formula; case; functional; remark; axial ⁹¹Zr hyperfine coupling b (A∥ = a + 2b) [MHz]
monoclinic ZrO₂; Nb–La defect pair (Nb_Zr–La_Zr), charge -1, spin 1/2, about C1 symmetry, nucleus: Zr with 7 O at 2.06 to 2.27 Å, 3.4 Å from the atom with the most spin; PBEsol on HSE06 geometries; "hardly checked against measurements for such a metal; the isotropic part lacks core polarization"; -0.66